Co-Pd-Fe compound Co2PdFe9 in P4/mmm, No. 123; EAM (force field); volume 11.8 Å³ per atom